Simulation summary

dissociative attachment process e + RuH2(CO)3 → H⁻ + RuH(CO)3 in the gas phase / CCSD(T)//ωB97X-D3(BJ) (remark: not checked against measurements) / Eth (thermochemical, 0 K): 2.29 eV